| Formula | Symmetry | Case | Method | Remark | Result |
|---|---|---|---|---|---|
| ZnCd4S5 | I-4 | - | AK13 | - | onset of the high-absorption region (α ≥ 10/μm) 3.907 eV; reflectance at 589 nm 14.70 %; refractive index at a wavelength of 589 nm 2.243; Im(ñ) at 589 nm 0.000; refractive index at a wavelength of 193 nm 2.296; Im(ñ) at 193 nm 1.156 |
| W2Mo13 | P-1 | neutral W vacancy, 30-atom cell, Mo-rich | OFR2 | doubtful: it includes the strain energy of another functional's geometry | formation enthalpy 3.13 eV |